Calculated properties

| Crystal | Space group | System | Theory | Remark | Result |
|---|---|---|---|---|---|
| trigonal Ta4CSb2P | P-3m1 | - | PBEsol | - | cell volume per atom 16.9 A^3/atom |
| SrGaB2S3O3 | P1 | - | r2SCAN | - | ΔEf -1.65 eV atom⁻¹ |
| Zr2InAl | P4/mmm | -0.5% biaxial strain in the (100) plane | LDA | - | cell volume per atom 19.3 A^3/atom |
| orthorhombic MnTiNbAu | Cmm2 | - | r2SCAN | - | near-Fermi-level density of states (DOS, window half-width ≈ 0.4 eV) 0.693 states/eV per atom; near-EF spin polarization -26.41 %; largest single-site spin moment (m_max) 3.640 Bohr magnetons |
| monoclinic Ca3MnC4 | C2/m | - | PBEsol+SOC | - | theoretical energy band gap 0.00 eV |
| monoclinic Sc6InBi2S3 | C2/m | - | MACE-MPA-0 (machine-learned potential) | - | GH 34.08 GPa; E_VRH 88.62 GPa; VRH Poisson's ratio 0.300; longitudinal sound speed in the polycrystalline material 4.545 km/s; transverse acoustic velocity vT in polycrystalline form 2.428 km/s; elastic-constant Debye temperature TD 290.3 K |
| orthorhombic Ag2HgGeSe2Te2 | Fmm2 | - | PET-OMAD-S (machine-learned potential) | without LO-TO splitting | highest optical phonon frequency at Γ 235 cm-1 |
| rhombohedral CrRu2In | R-3m | - | PBEsol | not the ground state | length of lattice vector a 4.332 Å; cell length c 10.66 Å; density 10.62 g/cm³; average nearest-neighbor distance 2.653 Å |